Relaxed structures from a DFT study of these cases:
- interstitial C in ZrSi2 (Cmcm)
- a neutral Si vacancy in ZrSi2 (Cmcm); the lowest of the inequivalent Si sites
- C trapped at a vacancy of Si in ZrSi2 (Cmcm); the lowest of the inequivalent Si sites
- a neutral Zr vacancy in ZrSi2 (Cmcm)
- C trapped at a vacancy of Zr in ZrSi2 (Cmcm)
- C migration by the interstitial mechanism in ZrSi2 (Cmcm)

They can include metastable forms, forms that only their symmetry keeps from distorting, and reference structures, such as a clean host or a free molecule. Many lattices were held, and may come from another functional. Learned potentials proposed many of the starting structures, and made any amorphous part.

A supercell (1 C, 80 Si and 40 Zr atoms), relaxed in r2SCAN:
121
Lattice="-9.219 -7.4335 -7.3321 -9.219 -7.4335 7.3321 -9.219 7.4335 7.3321" pbc="T T T"
Si -11.072 -6.661 -4.597
Si -14.754 -8.197 -2.755
Si -11.06 -8.197 -2.755
Zr -12.907 -5.857 -2.753
Zr -9.224 -5.859 -2.755
Si -14.757 -3.719 -2.733
Si -11.057 -3.719 -2.733
Si -7.368 -3.727 -2.738
Si -14.76 -11.143 -0.917
Zr -16.605 -9.011 -0.922
Zr -12.907 -9.016 -0.924
Si -14.753 -6.678 -0.923
Si -11.061 -6.678 -0.923
Si -16.601 -3.711 -0.917
Si -12.907 -3.708 -0.911
Si -9.213 -3.711 -0.917
Si -5.528 -3.708 -0.91
Zr -14.754 -1.572 -0.91
Zr -11.06 -1.572 -0.91
Zr -7.376 -1.579 -0.911
Zr -3.688 -1.579 -0.921
Zr -18.441 -13.287 0.909
Si -16.594 -11.16 0.916
Si -18.428 -8.178 0.934
Si -14.757 -8.232 0.898
Si -11.057 -8.232 0.898
Zr -16.599 -5.856 0.904
Zr -12.907 -5.884 0.894
Zr -9.215 -5.856 0.904
Si -18.426 -3.718 0.931
Si -14.754 -3.729 0.903
Si -11.06 -3.729 0.903
Si -7.388 -3.719 0.931
Si -16.587 -0.773 0.923
Si -12.907 -0.772 0.927
Si -9.227 -0.773 0.923
Si -5.531 -0.772 0.916
Si -1.845 -0.772 0.916
Si -12.907 -3.719 2.645
Si -14.754 -11.154 2.744
Zr -12.907 -9.033 2.73
Si -14.784 -6.712 2.715
Si -11.031 -6.711 2.715
Si -16.602 -3.712 2.728
Si -9.212 -3.712 2.728
Zr -18.441 -1.567 2.749
Zr -7.373 -1.567 2.749
Zr -3.688 -1.568 2.749
Si -16.598 0.768 2.746
Si -9.217 0.768 2.746
Si -5.523 0.772 2.735
Si -18.408 -11.139 2.794
Zr -20.27 -8.989 2.785
Zr -16.598 -9.021 2.751
Si -18.431 -6.651 2.76
Si -20.279 -3.7 2.752
Si -5.535 -3.7 2.752
Zr -14.739 -1.599 2.763
Zr -11.075 -1.599 2.763
Si -12.907 0.759 2.758
Zr -12.907 -6.009 4.473
Si -22.126 -8.175 4.594
Si -18.431 -8.189 4.59
Si -14.77 -8.245 4.565
Si -11.044 -8.244 4.565
Zr -16.581 -5.852 4.575
Zr -9.233 -5.852 4.575
Zr -23.979 -5.844 4.592
Zr -20.273 -5.844 4.592
Si -14.62 -3.758 4.638
Si -11.194 -3.758 4.638
Si -22.126 -3.719 4.582
Si -18.412 -3.719 4.581
Si -7.402 -3.719 4.581
Si -16.596 -0.76 4.577
Si -12.907 -0.757 4.613
Si -9.218 -0.76 4.577
Zr -14.753 1.578 4.582
Zr -11.062 1.578 4.582
Zr -7.371 1.575 4.577
Si -12.907 3.708 4.583
Si -9.228 3.707 4.594
C -12.907 -4.198 5.586
Si -25.823 -6.665 6.419
Si -22.126 -6.659 6.425
Si -18.43 -6.665 6.419
Si -14.751 -6.709 6.397
Si -11.063 -6.709 6.397
Si -20.273 -3.71 6.416
Si -16.555 -3.705 6.396
Si -9.259 -3.705 6.396
Zr -18.428 -1.577 6.411
Si -16.596 0.772 6.421
Si -12.907 0.808 6.426
Si -9.218 0.772 6.421
Si -11.067 3.725 6.422
Zr -9.219 5.854 6.421
Zr -14.787 -1.492 6.459
Zr -11.027 -1.492 6.459
Si -12.907 -3.293 7.098
Zr -16.592 -5.854 8.242
Zr -12.907 -5.816 8.22
Si -18.439 -3.727 8.248
Zr -23.97 -5.863 8.252
Zr -20.282 -5.863 8.252
Si -22.126 -3.731 8.251
Si -14.872 -3.692 8.331
Si -10.942 -3.692 8.331
Si -16.605 -0.744 8.266
Si -12.907 -0.702 8.279
Zr -14.757 1.596 8.26
Zr -11.057 1.596 8.26
Si -12.907 3.719 8.255
Si -20.279 -3.72 10.076
Si -16.625 -3.705 10.126
Zr -18.435 -1.587 10.084
Zr -14.763 -1.555 10.117
Si -16.602 0.782 10.092
Si -12.907 0.813 10.106
Si -12.907 -3.686 10.157
Si -16.602 -0.756 11.922

A supercell (1 C, 79 Si and 40 Zr atoms), relaxed in r2SCAN:
120
Lattice="-9.219 -7.4335 -7.3321 -9.219 -7.4335 7.3321 -9.219 7.4335 7.3321" pbc="T T T"
Si -11.063 -6.775 -4.722
Si -14.723 -8.213 -2.776
Si -11.062 -8.193 -2.789
Zr -12.889 -5.868 -2.789
Zr -9.236 -5.868 -2.789
Si -11.062 -3.728 -2.763
Si -14.745 -3.727 -2.75
Si -7.38 -3.726 -2.75
Si -14.74 -11.138 -0.92
Zr -16.577 -9.003 -0.924
Zr -12.894 -9.006 -0.934
Si -14.732 -6.671 -0.934
Si -11.062 -6.669 -0.939
Si -16.606 -3.706 -0.913
Si -12.904 -3.719 -0.927
Si -9.222 -3.719 -0.927
Si -5.519 -3.706 -0.913
Zr -14.753 -1.582 -0.916
Zr -11.063 -1.581 -0.918
Zr -7.372 -1.583 -0.916
Zr -3.63 -1.569 -0.83
Zr -18.428 -13.278 0.916
Si -16.575 -11.141 0.916
Si -18.425 -8.213 0.916
Si -14.732 -8.192 0.917
Si -11.062 -8.185 0.917
Zr -16.581 -5.865 0.916
Zr -12.895 -5.863 0.916
Zr -9.23 -5.863 0.916
Si -18.45 -3.748 0.916
Si -14.747 -3.73 0.916
Si -11.062 -3.727 0.916
Si -7.378 -3.73 0.916
Si -16.589 -0.761 0.917
Si -12.906 -0.764 0.916
Si -9.219 -0.763 0.916
Si -5.536 -0.761 0.916
C -1.843 -0.426 0.918
Si -18.429 -11.137 2.738
Zr -20.282 -9.006 2.746
Si -18.431 -6.672 2.748
Si -20.282 -3.726 2.73
Si -16.606 -3.706 2.745
Si -5.519 -3.706 2.745
Zr -18.496 -1.568 2.662
Zr -14.753 -1.583 2.749
Zr -7.372 -1.582 2.749
Zr -3.629 -1.568 2.663
Si -16.592 0.766 2.742
Si -5.533 0.766 2.742
Si -14.74 -11.138 2.753
Zr -16.577 -9.003 2.757
Zr -12.894 -9.006 2.767
Si -14.732 -6.671 2.766
Si -11.062 -6.67 2.771
Si -12.904 -3.719 2.76
Si -9.221 -3.719 2.76
Zr -11.062 -1.581 2.75
Si -12.907 0.765 2.752
Si -9.218 0.765 2.752
Si -22.128 -8.203 4.582
Si -18.435 -8.203 4.582
Si -14.724 -8.213 4.609
Si -11.063 -8.194 4.623
Zr -23.972 -5.857 4.583
Zr -20.282 -5.856 4.577
Zr -16.591 -5.857 4.583
Zr -12.889 -5.868 4.622
Zr -9.236 -5.868 4.622
Si -22.123 -3.715 4.559
Si -18.44 -3.715 4.559
Si -14.745 -3.727 4.582
Si -11.062 -3.728 4.595
Si -7.38 -3.726 4.582
Si -16.621 -0.779 4.556
Si -12.909 -0.77 4.583
Si -9.216 -0.769 4.583
Zr -14.753 1.576 4.582
Zr -11.062 1.577 4.588
Zr -7.372 1.577 4.582
Si -12.905 3.719 4.606
Si -9.221 3.719 4.606
Si -25.811 -6.668 6.423
Si -22.126 -6.668 6.413
Si -18.438 -6.668 6.413
Si -14.752 -6.668 6.423
Si -20.282 -3.709 6.408
Si -16.604 -3.704 6.412
Si -12.915 -3.704 6.426
Si -9.21 -3.704 6.426
Zr -18.45 -1.573 6.398
Zr -14.767 -1.569 6.409
Zr -11.062 -1.572 6.419
Si -16.612 0.762 6.399
Si -12.913 0.761 6.417
Si -9.212 0.761 6.417
Si -11.062 3.708 6.435
Zr -9.277 5.865 6.503
Si -11.063 -6.777 6.555
Zr -20.282 -5.856 8.249
Zr -23.965 -5.848 8.248
Zr -16.599 -5.849 8.248
Zr -12.916 -5.844 8.248
Si -22.117 -3.715 8.248
Si -18.446 -3.715 8.249
Si -14.768 -3.708 8.248
Si -11.062 -3.726 8.248
Si -16.612 -0.759 8.249
Si -12.919 -0.779 8.248
Zr -11.063 1.54 8.249
Zr -14.763 1.569 8.249
Si -12.895 3.685 8.249
Si -20.282 -3.709 10.09
Si -16.604 -3.704 10.085
Si -12.915 -3.704 10.07
Zr -18.45 -1.573 10.1
Zr -14.767 -1.569 10.089
Si -16.612 0.763 10.098
Si -12.913 0.761 10.08
Si -16.62 -0.779 11.941

A supercell (1 C, 80 Si and 39 Zr atoms), relaxed in r2SCAN:
120
Lattice="-9.219 -7.4335 -7.3321 -9.219 -7.4335 7.3321 -9.219 7.4335 7.3321" pbc="T T T"
Si -11.055 -6.733 -4.63
Si -14.757 -8.19 -2.757
Si -11.056 -8.19 -2.757
Zr -12.906 -5.87 -2.77
Zr -9.232 -5.864 -2.756
Si -14.745 -3.728 -2.754
Si -11.068 -3.728 -2.754
Si -7.394 -3.723 -2.74
Si -14.76 -11.151 -0.936
Zr -16.596 -9.003 -0.922
Zr -12.907 -9.018 -0.932
Si -14.745 -6.645 -0.93
Si -11.067 -6.646 -0.93
Si -16.592 -3.72 -0.912
Si -12.907 -3.721 -0.914
Si -9.221 -3.72 -0.912
Zr -14.759 -1.579 -0.918
Zr -11.054 -1.579 -0.918
Zr -7.381 -1.58 -0.906
Si -5.572 -3.691 -0.845
Si -5.398 -0.873 0.829
Si -1.977 -0.873 0.829
Zr -18.437 -13.291 0.896
Si -16.597 -11.155 0.924
Si -18.416 -8.203 0.928
Si -14.776 -8.169 0.884
Si -11.037 -8.169 0.884
Zr -16.571 -5.871 0.94
Zr -12.906 -5.872 0.942
Zr -9.242 -5.871 0.94
Si -18.419 -3.74 0.918
Si -14.744 -3.728 0.93
Si -11.069 -3.727 0.93
Si -7.394 -3.74 0.918
Si -16.601 -0.754 0.921
Si -12.907 -0.766 0.917
Si -9.212 -0.754 0.922
Zr -12.907 -9.034 2.564
Si -14.76 -11.172 2.708
Si -18.429 -11.145 2.748
Zr -18.448 -1.567 2.73
Zr -7.364 -1.567 2.73
Si -5.539 0.7 2.702
Zr -20.269 -9.004 2.756
Zr -16.548 -9.016 2.778
Si -14.722 -6.794 2.843
Si -11.092 -6.796 2.843
Si -18.424 -6.663 2.752
Si -20.283 -3.717 2.751
Si -16.586 -3.711 2.756
Si -12.907 -3.702 2.759
Si -9.228 -3.71 2.756
Si -5.529 -3.717 2.751
Zr -14.749 -1.556 2.753
Zr -11.064 -1.556 2.753
Zr -3.687 -1.58 2.764
Si -16.594 0.782 2.753
Si -12.907 0.778 2.753
Si -9.219 0.782 2.753
Si -22.126 -8.211 4.581
Si -18.409 -8.192 4.586
Zr -23.974 -5.87 4.579
Zr -20.276 -5.87 4.579
Zr -16.605 -5.834 4.595
Zr -12.907 -5.799 4.584
Zr -9.209 -5.834 4.595
Si -22.126 -3.739 4.569
Si -18.434 -3.73 4.571
Si -14.759 -3.703 4.595
Si -11.054 -3.703 4.595
Si -7.38 -3.73 4.571
Si -16.606 -0.762 4.58
Si -12.907 -0.751 4.592
Si -9.207 -0.762 4.58
Zr -14.752 1.614 4.606
Zr -11.062 1.615 4.606
Zr -7.362 1.57 4.577
Si -12.907 3.712 4.619
Si -9.2 3.71 4.592
C -12.909 -9.335 4.846
Si -14.502 -8.418 4.769
Si -11.313 -8.422 4.772
Si -25.813 -6.664 6.417
Si -22.126 -6.676 6.41
Si -18.439 -6.664 6.417
Si -14.71 -6.732 6.408
Si -11.103 -6.732 6.407
Si -20.272 -3.718 6.396
Si -16.59 -3.699 6.412
Si -12.906 -3.689 6.423
Si -9.224 -3.7 6.411
Zr -18.436 -1.569 6.41
Zr -14.756 -1.551 6.422
Zr -11.057 -1.551 6.422
Si -16.609 0.781 6.424
Si -12.906 0.786 6.434
Si -9.204 0.782 6.425
Zr -9.213 5.854 6.426
Si -11.021 3.743 6.486
Zr -23.972 -5.873 8.238
Zr -20.279 -5.873 8.238
Zr -16.595 -5.857 8.229
Si -22.126 -3.767 8.195
Si -14.754 -3.717 8.245
Si -11.059 -3.717 8.245
Si -12.906 3.782 8.155
Zr -12.906 -5.854 8.256
Si -18.436 -3.721 8.256
Si -16.616 -0.769 8.26
Si -12.906 -0.767 8.258
Zr -14.757 1.564 8.265
Zr -11.056 1.564 8.265
Si -20.272 -3.738 10.041
Si -16.603 -3.711 10.08
Si -12.906 -3.714 10.07
Zr -18.485 -1.582 10.111
Zr -14.763 -1.571 10.088
Si -16.607 0.77 10.084
Si -12.907 0.768 10.087
Si -16.623 -0.759 11.918
